DFT results

When Mg<sub>2</sub>ScWS<sub>3</sub>O<sub>3</sub> [P1] is calculated with PET-OMAD-S (machine-learned potential), the atomic volume is 15.5 A^3/atom.